Relaxed structures from a DFT study of an ordered alloy with Be on 1 of 16 Ge sites in Ge (Fd-3m); neutral Ge15Be cell of symmetry F-43m, in shear on (111) along [11-2]

They can include metastable forms, forms that only their symmetry keeps from distorting, and reference structures, such as a clean host or a free molecule. Many lattices were held, and may come from another functional.

The crystal with its guest (Ge15Be), relaxed in r2SCAN with the lattice free:
{"group": "R3m", "cell": {"a": 7.951, "c": 19.477}, "sites": [["Be", "3a", 0, 0, 0], ["Ge", "3a", 0, 0, 0.374], ["Ge", "3a", 0, 0, 0.5], ["Ge", "3a", 0, 0, 0.8832], ["Ge", "9b", 0.0026, 0.5013, 0.8753], ["Ge", "9b", 0.0059, 0.5029, 0.4985], ["Ge", "9b", 0.1696, 0.3392, 0.3348], ["Ge", "9b", 0.1776, 0.3552, 0.7056]]}

The crystal with its guest (Ge15Be), relaxed in r2SCAN with its shear strain held at 1.4% and its other strains free:
{"group": "Cm", "cell": {"a": 13.71, "b": 7.966, "c": 7.999, "beta": 125.53}, "sites": [["Be", "2a", 0.4997, 0.5, 0.9994], ["Ge", "2a", 0.0044, 0.5, 0.0042], ["Ge", "2a", 0.3741, 0, 0.1223], ["Ge", "2a", 0.3741, 0, 0.6261], ["Ge", "2a", 0.3836, 0.5, 0.6497], ["Ge", "2a", 0.3838, 0.5, 0.118], ["Ge", "2a", 0.4953, 0.5, 0.4952], ["Ge", "2a", 0.4998, 0, 0.4996], ["Ge", "4b", 0.1167, 0.2338, 0.117], ["Ge", "4b", 0.1262, 0.2481, 0.6263], ["Ge", "4b", 0.2498, 0.2544, 0.004], ["Ge", "4b", 0.2499, 0.2544, 0.4954]]}

The crystal with its guest (Ge15Be), relaxed in r2SCAN with its shear strain held at 3.5% and its other strains free:
{"group": "Cm", "cell": {"a": 13.618, "b": 7.985, "c": 8.071, "beta": 125.94}, "sites": [["Be", "2a", 0.4991, 0.5, 0.998], ["Ge", "2a", 0.0042, 0.5, 0.0038], ["Ge", "2a", 0.3741, 0, 0.6263], ["Ge", "2a", 0.3741, 0, 0.1228], ["Ge", "2a", 0.3846, 0.5, 0.6502], ["Ge", "2a", 0.3848, 0.5, 0.1199], ["Ge", "2a", 0.4949, 0.5, 0.4945], ["Ge", "2a", 0.4995, 0, 0.4991], ["Ge", "4b", 0.1166, 0.2341, 0.1175], ["Ge", "4b", 0.1265, 0.2483, 0.6268], ["Ge", "4b", 0.2495, 0.2544, 0.0033], ["Ge", "4b", 0.2497, 0.2546, 0.4951]]}

The crystal with its guest (Ge15Be), relaxed in r2SCAN with its shear strain held at 7% and its other strains free:
{"group": "Cm", "cell": {"a": 13.471, "b": 8.027, "c": 8.191, "beta": 126.68}, "sites": [["Be", "2a", 0.4978, 0.5, 0.9957], ["Ge", "2a", 0.0038, 0.5, 0.0031], ["Ge", "2a", 0.3743, 0, 0.6265], ["Ge", "2a", 0.3743, 0, 0.1237], ["Ge", "2a", 0.3858, 0.5, 0.6505], ["Ge", "2a", 0.3864, 0.5, 0.123], ["Ge", "2a", 0.4943, 0.5, 0.4936], ["Ge", "2a", 0.4994, 0, 0.4986], ["Ge", "4b", 0.1162, 0.2346, 0.1178], ["Ge", "4b", 0.1273, 0.2483, 0.6279], ["Ge", "4b", 0.249, 0.2543, 0.0023], ["Ge", "4b", 0.2494, 0.2546, 0.4945]]}

The crystal with its guest (Ge15Be), relaxed in r2SCAN with its shear strain held at 10.5% and its other strains free:
{"group": "Cm", "cell": {"a": 13.326, "b": 8.082, "c": 8.306, "beta": 127.49}, "sites": [["Be", "2a", 0.4981, 0.5, 0.9952], ["Ge", "2a", 0.004, 0.5, 0.0031], ["Ge", "2a", 0.3742, 0, 0.6269], ["Ge", "2a", 0.3744, 0, 0.1243], ["Ge", "2a", 0.3867, 0.5, 0.651], ["Ge", "2a", 0.3874, 0.5, 0.1253], ["Ge", "2a", 0.494, 0.5, 0.493], ["Ge", "2a", 0.499, 0, 0.498], ["Ge", "4b", 0.1153, 0.235, 0.1174], ["Ge", "4b", 0.1279, 0.2485, 0.6288], ["Ge", "4b", 0.2487, 0.2543, 0.0017], ["Ge", "4b", 0.2492, 0.2548, 0.4938]]}

The crystal with its guest (Ge15Be), relaxed in r2SCAN with its shear strain held at 14% and its other strains free:
{"group": "Cm", "cell": {"a": 13.207, "b": 8.122, "c": 8.428, "beta": 128.41}, "sites": [["Be", "2a", 0.4979, 0.5, 0.9942], ["Ge", "2a", 0.0037, 0.5, 0.0028], ["Ge", "2a", 0.3744, 0, 0.6274], ["Ge", "2a", 0.3746, 0, 0.1249], ["Ge", "2a", 0.388, 0.5, 0.6516], ["Ge", "2a", 0.3884, 0.5, 0.127], ["Ge", "2a", 0.4934, 0.5, 0.4921], ["Ge", "2a", 0.4986, 0, 0.4975], ["Ge", "4b", 0.1149, 0.2353, 0.1176], ["Ge", "4b", 0.1286, 0.2484, 0.6296], ["Ge", "4b", 0.2482, 0.2543, 0.0009], ["Ge", "4b", 0.2489, 0.2552, 0.4933]]}

The crystal with its guest (Ge15Be), relaxed in r2SCAN with its shear strain held at 17.5% and its other strains free:
{"group": "Cm", "cell": {"a": 13.115, "b": 8.165, "c": 8.554, "beta": 129.47}, "sites": [["Be", "2a", 0.4977, 0.5, 0.9943], ["Ge", "2a", 0.0037, 0.5, 0.0029], ["Ge", "2a", 0.3748, 0, 0.6278], ["Ge", "2a", 0.3748, 0, 0.1253], ["Ge", "2a", 0.3889, 0.5, 0.6518], ["Ge", "2a", 0.389, 0.5, 0.1281], ["Ge", "2a", 0.4927, 0.5, 0.4912], ["Ge", "2a", 0.4983, 0, 0.4973], ["Ge", "4b", 0.1145, 0.2354, 0.1172], ["Ge", "4b", 0.1292, 0.2482, 0.63], ["Ge", "4b", 0.2477, 0.2543, 0.0003], ["Ge", "4b", 0.2486, 0.2551, 0.4932]]}

The crystal with its guest (Ge15Be), relaxed in r2SCAN with its shear strain held at 21% and its other strains free:
{"group": "Cm", "cell": {"a": 13.052, "b": 8.208, "c": 8.687, "beta": 130.63}, "sites": [["Be", "2a", 0.4979, 0.5, 0.9947], ["Ge", "2a", 0.0031, 0.5, 0.0025], ["Ge", "2a", 0.3747, 0, 0.6273], ["Ge", "2a", 0.3749, 0, 0.1253], ["Ge", "2a", 0.3901, 0.5, 0.652], ["Ge", "2a", 0.3901, 0.5, 0.1299], ["Ge", "2a", 0.4926, 0.5, 0.4914], ["Ge", "2a", 0.4976, 0, 0.4968], ["Ge", "4b", 0.114, 0.2358, 0.1163], ["Ge", "4b", 0.13, 0.2486, 0.6307], ["Ge", "4b", 0.2473, 0.2545, 0], ["Ge", "4b", 0.2481, 0.2553, 0.493]]}

The crystal with its guest (Ge15Be), relaxed in r2SCAN with its shear strain held at 24.5% and its other strains free:
{"group": "Cm", "cell": {"a": 13.015, "b": 8.234, "c": 8.822, "beta": 131.91}, "sites": [["Be", "2a", 0.4979, 0.5, 0.9957], ["Ge", "2a", 0.002, 0.5, 0.0011], ["Ge", "2a", 0.3748, 0, 0.1244], ["Ge", "2a", 0.3748, 0, 0.6261], ["Ge", "2a", 0.392, 0.5, 0.1323], ["Ge", "2a", 0.3921, 0.5, 0.6528], ["Ge", "2a", 0.4926, 0.5, 0.4919], ["Ge", "2a", 0.496, 0, 0.495], ["Ge", "4b", 0.1139, 0.2362, 0.1156], ["Ge", "4b", 0.1311, 0.2492, 0.6318], ["Ge", "4b", 0.2467, 0.2552, 0.9998], ["Ge", "4b", 0.2472, 0.2556, 0.4931]]}

The crystal with its guest (Ge15Be), relaxed in r2SCAN with its shear strain held at 28% and its other strains free:
{"group": "Cm", "cell": {"a": 12.987, "b": 8.265, "c": 8.957, "beta": 133.17}, "sites": [["Be", "2a", 0.4983, 0.5, 0.9971], ["Ge", "2a", 0.0006, 0.5, 0.0002], ["Ge", "2a", 0.3748, 0, 0.1246], ["Ge", "2a", 0.375, 0, 0.6258], ["Ge", "2a", 0.3938, 0.5, 0.1348], ["Ge", "2a", 0.3939, 0.5, 0.6536], ["Ge", "2a", 0.4924, 0.5, 0.4922], ["Ge", "2a", 0.4944, 0, 0.4939], ["Ge", "4b", 0.1138, 0.2367, 0.1148], ["Ge", "4b", 0.1323, 0.2496, 0.6325], ["Ge", "4b", 0.246, 0.2557, 0.999], ["Ge", "4b", 0.2464, 0.2559, 0.4927]]}

The crystal with its guest (Ge15Be), relaxed in r2SCAN with its shear strain held at 31.5% and its other strains free:
{"group": "Cm", "cell": {"a": 12.953, "b": 8.29, "c": 9.087, "beta": 134.39}, "sites": [["Be", "2a", 0.499, 0.5, 0.9986], ["Ge", "2a", 0.3751, 0, 0.6254], ["Ge", "2a", 0.3752, 0, 0.1254], ["Ge", "2a", 0.3961, 0.5, 0.6552], ["Ge", "2a", 0.3963, 0.5, 0.1376], ["Ge", "2a", 0.4917, 0.5, 0.4917], ["Ge", "2a", 0.4927, 0, 0.4928], ["Ge", "2a", 0.4982, 0, 0.9981], ["Ge", "4b", 0.1139, 0.2375, 0.1141], ["Ge", "4b", 0.1336, 0.2498, 0.6336], ["Ge", "4b", 0.2451, 0.2563, 0.9979], ["Ge", "4b", 0.2452, 0.2563, 0.4919]]}

The crystal with its guest (Ge15Be), relaxed in r2SCAN with its shear strain held at 38.5% and its other strains free:
{"group": "Cm", "cell": {"a": 12.797, "b": 8.328, "c": 8.839, "beta": 133.03}, "sites": [["Be", "2a", 0.0021, 0, 0.0023], ["Ge", "2a", 0.0002, 0.5, 0.5112], ["Ge", "2a", 0.0003, 0.5, 0.0068], ["Ge", "2a", 0.0008, 0, 0.5114], ["Ge", "2a", 0.241, 0, 0.341], ["Ge", "2a", 0.2489, 0, 0.8716], ["Ge", "2a", 0.2498, 0.5, 0.3726], ["Ge", "2a", 0.2574, 0.5, 0.8566], ["Ge", "4b", 0.2479, 0.2566, 0.0055], ["Ge", "4b", 0.2535, 0.2432, 0.5109], ["Ge", "4b", 0.4989, 0.261, 0.8841], ["Ge", "4b", 0.4994, 0.2499, 0.3626]]}

The crystal with its guest (Ge15Be), relaxed in r2SCAN with its shear strain held at 42% and its other strains free:
{"group": "Cm", "cell": {"a": 12.684, "b": 8.35, "c": 8.625, "beta": 131.63}, "sites": [["Be", "2a", 0.0063, 0, 0.0049], ["Ge", "2a", 0.0004, 0.5, 0.0107], ["Ge", "2a", 0.0013, 0, 0.5161], ["Ge", "2a", 0.2406, 0, 0.3377], ["Ge", "2a", 0.2484, 0, 0.8714], ["Ge", "2a", 0.249, 0.5, 0.3718], ["Ge", "2a", 0.2567, 0.5, 0.8509], ["Ge", "2a", 0.5, 0, 0.5107], ["Ge", "4b", 0.2484, 0.2579, 0.0074], ["Ge", "4b", 0.254, 0.2422, 0.5129], ["Ge", "4b", 0.4976, 0.2595, 0.882], ["Ge", "4b", 0.4987, 0.2512, 0.3605]]}

The crystal with its guest (Ge15Be), relaxed in r2SCAN with its shear strain held at 35% and its other strains free:
{"group": "Cm", "cell": {"a": 12.897, "b": 8.309, "c": 9.048, "beta": 134.36}, "sites": [["Be", "2a", 0.0006, 0, 0.0016], ["Ge", "2a", 0.0002, 0.5, 0.5104], ["Ge", "2a", 0.0003, 0, 0.5089], ["Ge", "2a", 0.0003, 0.5, 0.0039], ["Ge", "2a", 0.2412, 0, 0.3432], ["Ge", "2a", 0.2497, 0, 0.873], ["Ge", "2a", 0.2501, 0.5, 0.3736], ["Ge", "2a", 0.2586, 0.5, 0.8609], ["Ge", "4b", 0.2472, 0.2561, 0.0034], ["Ge", "4b", 0.253, 0.2436, 0.509], ["Ge", "4b", 0.4995, 0.262, 0.8852], ["Ge", "4b", 0.4998, 0.2496, 0.3647]]}

The crystal with its guest (Ge15Be), relaxed in PBEsol with the lattice free:
{"group": "F-43m", "cell": {"a": 11.219}, "sites": [["Be", "4a", 0, 0, 0], ["Ge", "4b", 0, 0, 0.5], ["Ge", "16e", 0.1158, 0.1158, 0.1158], ["Ge", "16e", 0.1263, 0.1263, 0.6263], ["Ge", "24g", 0.0054, 0.25, 0.25]]}

The crystal with its guest (Ge15Be), relaxed in PBEsol with its shear strain held at 1.4% and its other strains free:
{"group": "Cm", "cell": {"a": 13.671, "b": 7.945, "c": 7.977, "beta": 125.53}, "sites": [["Be", "2a", 0.4997, 0.5, 0.9993], ["Ge", "2a", 0.0053, 0.5, 0.0051], ["Ge", "2a", 0.3738, 0, 0.6264], ["Ge", "2a", 0.3739, 0, 0.1217], ["Ge", "2a", 0.3846, 0.5, 0.6527], ["Ge", "2a", 0.3847, 0.5, 0.1169], ["Ge", "2a", 0.4944, 0.5, 0.4942], ["Ge", "2a", 0.4999, 0, 0.4998], ["Ge", "4b", 0.1157, 0.2317, 0.116], ["Ge", "4b", 0.1265, 0.2475, 0.6267], ["Ge", "4b", 0.2498, 0.2554, 0.005], ["Ge", "4b", 0.2499, 0.2555, 0.4943]]}

The crystal with its guest (Ge15Be), relaxed in PBEsol with its shear strain held at 3.5% and its other strains free:
{"group": "Cm", "cell": {"a": 13.587, "b": 7.968, "c": 8.053, "beta": 125.94}, "sites": [["Be", "2a", 0.4989, 0.5, 0.9979], ["Ge", "2a", 0.005, 0.5, 0.0046], ["Ge", "2a", 0.3739, 0, 0.6266], ["Ge", "2a", 0.374, 0, 0.1223], ["Ge", "2a", 0.3853, 0.5, 0.6529], ["Ge", "2a", 0.3858, 0.5, 0.1189], ["Ge", "2a", 0.494, 0.5, 0.4936], ["Ge", "2a", 0.4997, 0, 0.4994], ["Ge", "4b", 0.1156, 0.232, 0.1163], ["Ge", "4b", 0.127, 0.2476, 0.6273], ["Ge", "4b", 0.2495, 0.2554, 0.0043], ["Ge", "4b", 0.2496, 0.2555, 0.4939]]}

The crystal with its guest (Ge15Be), relaxed in PBEsol with its shear strain held at 7% and its other strains free:
{"group": "Cm", "cell": {"a": 13.431, "b": 8.006, "c": 8.168, "beta": 126.64}, "sites": [["Be", "2a", 0.4979, 0.5, 0.9958], ["Ge", "2a", 0.0046, 0.5, 0.0037], ["Ge", "2a", 0.3738, 0, 0.6269], ["Ge", "2a", 0.3742, 0, 0.1233], ["Ge", "2a", 0.3867, 0.5, 0.6535], ["Ge", "2a", 0.3875, 0.5, 0.1222], ["Ge", "2a", 0.4934, 0.5, 0.4926], ["Ge", "2a", 0.4993, 0, 0.4986], ["Ge", "4b", 0.1152, 0.2323, 0.1169], ["Ge", "4b", 0.1278, 0.2477, 0.6286], ["Ge", "4b", 0.249, 0.2554, 0.0032], ["Ge", "4b", 0.2492, 0.2558, 0.493]]}

The crystal with its guest (Ge15Be), relaxed in PBEsol with its shear strain held at 10.5% and its other strains free:
{"group": "Cm", "cell": {"a": 13.275, "b": 8.061, "c": 8.278, "beta": 127.43}, "sites": [["Be", "2a", 0.4978, 0.5, 0.9948], ["Ge", "2a", 0.0048, 0.5, 0.0035], ["Ge", "2a", 0.3737, 0, 0.6273], ["Ge", "2a", 0.3742, 0, 0.1237], ["Ge", "2a", 0.3876, 0.5, 0.6539], ["Ge", "2a", 0.3886, 0.5, 0.1243], ["Ge", "2a", 0.4933, 0.5, 0.4921], ["Ge", "2a", 0.4989, 0, 0.4979], ["Ge", "4b", 0.1144, 0.2327, 0.1167], ["Ge", "4b", 0.1284, 0.2479, 0.6296], ["Ge", "4b", 0.2487, 0.2554, 0.0026], ["Ge", "4b", 0.2491, 0.256, 0.4923]]}

The crystal with its guest (Ge15Be), relaxed in PBEsol with its shear strain held at 14% and its other strains free:
{"group": "Cm", "cell": {"a": 13.156, "b": 8.107, "c": 8.398, "beta": 128.37}, "sites": [["Be", "2a", 0.4972, 0.5, 0.9938], ["Ge", "2a", 0.0046, 0.5, 0.0032], ["Ge", "2a", 0.3739, 0, 0.6276], ["Ge", "2a", 0.3743, 0, 0.1241], ["Ge", "2a", 0.3888, 0.5, 0.6544], ["Ge", "2a", 0.3897, 0.5, 0.1263], ["Ge", "2a", 0.4929, 0.5, 0.4915], ["Ge", "2a", 0.4984, 0, 0.4971], ["Ge", "4b", 0.114, 0.2329, 0.1167], ["Ge", "4b", 0.1292, 0.248, 0.6305], ["Ge", "4b", 0.2482, 0.2555, 0.002], ["Ge", "4b", 0.2487, 0.2562, 0.4919]]}

The crystal with its guest (Ge15Be), relaxed in PBEsol with its shear strain held at 17.5% and its other strains free:
{"group": "Cm", "cell": {"a": 13.063, "b": 8.152, "c": 8.524, "beta": 129.43}, "sites": [["Be", "2a", 0.4967, 0.5, 0.9932], ["Ge", "2a", 0.0044, 0.5, 0.0029], ["Ge", "2a", 0.374, 0, 0.6275], ["Ge", "2a", 0.3745, 0, 0.1242], ["Ge", "2a", 0.39, 0.5, 0.6547], ["Ge", "2a", 0.3907, 0.5, 0.1281], ["Ge", "2a", 0.4927, 0.5, 0.4914], ["Ge", "2a", 0.4977, 0, 0.4965], ["Ge", "4b", 0.1137, 0.233, 0.1164], ["Ge", "4b", 0.1299, 0.2482, 0.6311], ["Ge", "4b", 0.2478, 0.2556, 0.0015], ["Ge", "4b", 0.2483, 0.2563, 0.4918]]}

The crystal with its guest (Ge15Be), relaxed in PBEsol with its shear strain held at 21% and its other strains free:
{"group": "Cm", "cell": {"a": 12.997, "b": 8.193, "c": 8.653, "beta": 130.63}, "sites": [["Be", "2a", 0.4966, 0.5, 0.9938], ["Ge", "2a", 0.0038, 0.5, 0.0025], ["Ge", "2a", 0.374, 0, 0.6271], ["Ge", "2a", 0.3745, 0, 0.1241], ["Ge", "2a", 0.3916, 0.5, 0.6554], ["Ge", "2a", 0.3922, 0.5, 0.1302], ["Ge", "2a", 0.4927, 0.5, 0.4917], ["Ge", "2a", 0.4966, 0, 0.4957], ["Ge", "4b", 0.1133, 0.2334, 0.1156], ["Ge", "4b", 0.1308, 0.2487, 0.6317], ["Ge", "4b", 0.2473, 0.2559, 0.0009], ["Ge", "4b", 0.2477, 0.2566, 0.4915]]}

The crystal with its guest (Ge15Be), relaxed in PBEsol with its shear strain held at 24.5% and its other strains free:
{"group": "Cm", "cell": {"a": 12.953, "b": 8.225, "c": 8.784, "beta": 131.9}, "sites": [["Be", "2a", 0.4965, 0.5, 0.9945], ["Ge", "2a", 0.0022, 0.5, 0.0011], ["Ge", "2a", 0.3742, 0, 0.6263], ["Ge", "2a", 0.3745, 0, 0.1239], ["Ge", "2a", 0.3937, 0.5, 0.6563], ["Ge", "2a", 0.3939, 0.5, 0.1325], ["Ge", "2a", 0.4926, 0.5, 0.4919], ["Ge", "2a", 0.4952, 0, 0.4943], ["Ge", "4b", 0.1131, 0.234, 0.115], ["Ge", "4b", 0.1321, 0.2491, 0.6328], ["Ge", "4b", 0.2464, 0.2564, 0.0004], ["Ge", "4b", 0.2469, 0.2569, 0.4914]]}

The crystal with its guest (Ge15Be), relaxed in PBEsol with its shear strain held at 28% and its other strains free:
{"group": "Cm", "cell": {"a": 12.917, "b": 8.251, "c": 8.914, "beta": 133.18}, "sites": [["Be", "2a", 0.4963, 0.5, 0.9949], ["Ge", "2a", 0.0002, 0.5, 0.9996], ["Ge", "2a", 0.3747, 0, 0.1243], ["Ge", "2a", 0.3748, 0, 0.626], ["Ge", "2a", 0.396, 0.5, 0.1346], ["Ge", "2a", 0.3962, 0.5, 0.6574], ["Ge", "2a", 0.4921, 0.5, 0.4913], ["Ge", "2a", 0.4936, 0, 0.493], ["Ge", "4b", 0.1132, 0.2347, 0.1145], ["Ge", "4b", 0.1337, 0.2495, 0.6341], ["Ge", "4b", 0.2453, 0.2569, 0.9996], ["Ge", "4b", 0.2459, 0.2572, 0.4912]]}

The crystal with its guest (Ge15Be), relaxed in PBEsol with its shear strain held at 31.5% and its other strains free:
{"group": "Cm", "cell": {"a": 12.877, "b": 8.268, "c": 9.038, "beta": 134.43}, "sites": [["Be", "2a", 0.4953, 0.5, 0.995], ["Ge", "2a", 0.3758, 0, 0.1255], ["Ge", "2a", 0.3759, 0, 0.6265], ["Ge", "2a", 0.3983, 0.5, 0.1373], ["Ge", "2a", 0.3983, 0.5, 0.6594], ["Ge", "2a", 0.4907, 0.5, 0.4905], ["Ge", "2a", 0.4924, 0, 0.4921], ["Ge", "2a", 0.4982, 0, 0.998], ["Ge", "4b", 0.1134, 0.2351, 0.1138], ["Ge", "4b", 0.1355, 0.2494, 0.6356], ["Ge", "4b", 0.2442, 0.2572, 0.9985], ["Ge", "4b", 0.2444, 0.2573, 0.4899]]}

The crystal with its guest (Ge15Be), relaxed in PBEsol with its shear strain held at 35% and its other strains free:
{"group": "Cm", "cell": {"a": 12.811, "b": 8.297, "c": 8.983, "beta": 134.3}, "sites": [["Be", "2a", 0.0004, 0, 0.0054], ["Ge", "2a", 0.0002, 0.5, 0.0042], ["Ge", "2a", 0.0003, 0.5, 0.5106], ["Ge", "2a", 0.0005, 0, 0.5098], ["Ge", "2a", 0.2389, 0, 0.3379], ["Ge", "2a", 0.2495, 0.5, 0.373], ["Ge", "2a", 0.2502, 0, 0.8739], ["Ge", "2a", 0.2607, 0.5, 0.8599], ["Ge", "4b", 0.2457, 0.2576, 0.0028], ["Ge", "4b", 0.2547, 0.2422, 0.5114], ["Ge", "4b", 0.4995, 0.2643, 0.8858], ["Ge", "4b", 0.4998, 0.2495, 0.3627]]}

The crystal with its guest (Ge15Be), relaxed in PBEsol with its shear strain held at 38.5% and its other strains free:
{"group": "Cm", "cell": {"a": 12.701, "b": 8.303, "c": 8.763, "beta": 132.98}, "sites": [["Be", "2a", 0.0015, 0, 0.0063], ["Ge", "2a", 0.0004, 0.5, 0.5112], ["Ge", "2a", 0.0005, 0.5, 0.009], ["Ge", "2a", 0.0011, 0, 0.5138], ["Ge", "2a", 0.2385, 0, 0.3333], ["Ge", "2a", 0.2493, 0.5, 0.3727], ["Ge", "2a", 0.2496, 0, 0.8733], ["Ge", "2a", 0.2602, 0.5, 0.8545], ["Ge", "4b", 0.2461, 0.2589, 0.0051], ["Ge", "4b", 0.2552, 0.241, 0.5135], ["Ge", "4b", 0.4987, 0.2629, 0.8843], ["Ge", "4b", 0.4994, 0.2504, 0.3602]]}

The crystal with its guest (Ge15Be), relaxed in PBEsol with its shear strain held at 36.75% and its other strains free:
{"group": "Cm", "cell": {"a": 12.759, "b": 8.299, "c": 8.873, "beta": 133.65}, "sites": [["Be", "2a", 0.0009, 0, 0.0059], ["Ge", "2a", 0.0003, 0.5, 0.0062], ["Ge", "2a", 0.0003, 0.5, 0.5111], ["Ge", "2a", 0.0007, 0, 0.5114], ["Ge", "2a", 0.2387, 0, 0.336], ["Ge", "2a", 0.2493, 0.5, 0.3726], ["Ge", "2a", 0.2499, 0, 0.8733], ["Ge", "2a", 0.2605, 0.5, 0.8576], ["Ge", "4b", 0.2459, 0.2581, 0.0038], ["Ge", "4b", 0.255, 0.2418, 0.5125], ["Ge", "4b", 0.4992, 0.2637, 0.8852], ["Ge", "4b", 0.4996, 0.2498, 0.3615]]}

The crystal with its guest (Ge15Be), relaxed in PBEsol with its shear strain held at 33.44% and its other strains free:
{"group": "Cm", "cell": {"a": 12.852, "b": 8.283, "c": 9.073, "beta": 134.88}, "sites": [["Be", "2a", 0.0001, 0, 0.0051], ["Ge", "2a", 0.0001, 0.5, 0.5102], ["Ge", "2a", 0.0002, 0.5, 0.0031], ["Ge", "2a", 0.239, 0, 0.3394], ["Ge", "2a", 0.2496, 0.5, 0.3736], ["Ge", "2a", 0.2503, 0, 0.8738], ["Ge", "2a", 0.2611, 0.5, 0.8615], ["Ge", "2a", 0.4999, 0.5, 0.5083], ["Ge", "4b", 0.2455, 0.2574, 0.0017], ["Ge", "4b", 0.2545, 0.2425, 0.511], ["Ge", "4b", 0.4999, 0.2493, 0.3634], ["Ge", "4b", 0.4999, 0.2647, 0.8864]]}

The crystal with its guest (Ge15Be), relaxed in RPBE with the lattice free:
{"group": "F-43m", "cell": {"a": 11.499}, "sites": [["Be", "4a", 0, 0, 0], ["Ge", "4b", 0, 0, 0.5], ["Ge", "16e", 0.1159, 0.1159, 0.1159], ["Ge", "16e", 0.1262, 0.1262, 0.6262], ["Ge", "24g", 0.0051, 0.25, 0.25]]}

The crystal with its guest (Ge15Be), relaxed in RPBE with its shear strain held at 1.4% and its other strains free:
{"group": "Cm", "cell": {"a": 14.013, "b": 8.144, "c": 8.176, "beta": 125.54}, "sites": [["Be", "2a", 0.4997, 0.5, 0.9994], ["Ge", "2a", 0.005, 0.5, 0.0049], ["Ge", "2a", 0.3738, 0, 0.6262], ["Ge", "2a", 0.3738, 0, 0.1217], ["Ge", "2a", 0.3846, 0.5, 0.6525], ["Ge", "2a", 0.3847, 0.5, 0.117], ["Ge", "2a", 0.4947, 0.5, 0.4946], ["Ge", "2a", 0.4999, 0, 0.4998], ["Ge", "4b", 0.1157, 0.2319, 0.116], ["Ge", "4b", 0.1264, 0.2477, 0.6265], ["Ge", "4b", 0.2499, 0.2551, 0.0048], ["Ge", "4b", 0.2499, 0.2552, 0.4947]]}

The crystal with its guest (Ge15Be), relaxed in RPBE with its shear strain held at 3.5% and its other strains free:
{"group": "Cm", "cell": {"a": 13.931, "b": 8.163, "c": 8.255, "beta": 125.98}, "sites": [["Be", "2a", 0.4991, 0.5, 0.9983], ["Ge", "2a", 0.0047, 0.5, 0.0044], ["Ge", "2a", 0.374, 0, 0.6264], ["Ge", "2a", 0.3741, 0, 0.1223], ["Ge", "2a", 0.3853, 0.5, 0.6527], ["Ge", "2a", 0.3857, 0.5, 0.1188], ["Ge", "2a", 0.4942, 0.5, 0.4941], ["Ge", "2a", 0.4996, 0, 0.4994], ["Ge", "4b", 0.1157, 0.2322, 0.1163], ["Ge", "4b", 0.1268, 0.2478, 0.6271], ["Ge", "4b", 0.2495, 0.2551, 0.0041], ["Ge", "4b", 0.2496, 0.2552, 0.4944]]}

The crystal with its guest (Ge15Be), relaxed in RPBE with its shear strain held at 7% and its other strains free:
{"group": "Cm", "cell": {"a": 13.774, "b": 8.208, "c": 8.375, "beta": 126.66}, "sites": [["Be", "2a", 0.4983, 0.5, 0.9966], ["Ge", "2a", 0.0046, 0.5, 0.0038], ["Ge", "2a", 0.374, 0, 0.6268], ["Ge", "2a", 0.3742, 0, 0.1231], ["Ge", "2a", 0.3864, 0.5, 0.6534], ["Ge", "2a", 0.3871, 0.5, 0.1217], ["Ge", "2a", 0.4935, 0.5, 0.493], ["Ge", "2a", 0.4994, 0, 0.4987], ["Ge", "4b", 0.1153, 0.2326, 0.1167], ["Ge", "4b", 0.1274, 0.2478, 0.6281], ["Ge", "4b", 0.2491, 0.255, 0.003], ["Ge", "4b", 0.2494, 0.2554, 0.4936]]}

The crystal with its guest (Ge15Be), relaxed in RPBE with its shear strain held at 10.5% and its other strains free:
{"group": "Cm", "cell": {"a": 13.624, "b": 8.262, "c": 8.493, "beta": 127.47}, "sites": [["Be", "2a", 0.4984, 0.5, 0.9959], ["Ge", "2a", 0.0049, 0.5, 0.0037], ["Ge", "2a", 0.3739, 0, 0.6272], ["Ge", "2a", 0.3742, 0, 0.1235], ["Ge", "2a", 0.3873, 0.5, 0.654], ["Ge", "2a", 0.388, 0.5, 0.1237], ["Ge", "2a", 0.4931, 0.5, 0.4922], ["Ge", "2a", 0.499, 0, 0.4979], ["Ge", "4b", 0.1146, 0.233, 0.1166], ["Ge", "4b", 0.128, 0.2478, 0.629], ["Ge", "4b", 0.2488, 0.255, 0.0023], ["Ge", "4b", 0.2492, 0.2556, 0.493]]}

The crystal with its guest (Ge15Be), relaxed in RPBE with its shear strain held at 14% and its other strains free:
{"group": "Cm", "cell": {"a": 13.498, "b": 8.305, "c": 8.614, "beta": 128.4}, "sites": [["Be", "2a", 0.498, 0.5, 0.9953], ["Ge", "2a", 0.0048, 0.5, 0.0035], ["Ge", "2a", 0.374, 0, 0.6275], ["Ge", "2a", 0.3744, 0, 0.1239], ["Ge", "2a", 0.3884, 0.5, 0.6546], ["Ge", "2a", 0.389, 0.5, 0.1254], ["Ge", "2a", 0.4927, 0.5, 0.4916], ["Ge", "2a", 0.4986, 0, 0.4973], ["Ge", "4b", 0.1142, 0.2331, 0.1166], ["Ge", "4b", 0.1287, 0.2478, 0.6297], ["Ge", "4b", 0.2483, 0.2551, 0.0016], ["Ge", "4b", 0.2489, 0.2558, 0.4925]]}

The crystal with its guest (Ge15Be), relaxed in RPBE with its shear strain held at 17.5% and its other strains free:
{"group": "Cm", "cell": {"a": 13.404, "b": 8.343, "c": 8.743, "beta": 129.48}, "sites": [["Be", "2a", 0.4978, 0.5, 0.995], ["Ge", "2a", 0.0046, 0.5, 0.0034], ["Ge", "2a", 0.3742, 0, 0.6276], ["Ge", "2a", 0.3745, 0, 0.1241], ["Ge", "2a", 0.3895, 0.5, 0.655], ["Ge", "2a", 0.39, 0.5, 0.1269], ["Ge", "2a", 0.4923, 0.5, 0.4913], ["Ge", "2a", 0.498, 0, 0.4969], ["Ge", "4b", 0.1138, 0.2333, 0.1162], ["Ge", "4b", 0.1293, 0.248, 0.6303], ["Ge", "4b", 0.2479, 0.2551, 0.0012], ["Ge", "4b", 0.2485, 0.256, 0.4923]]}
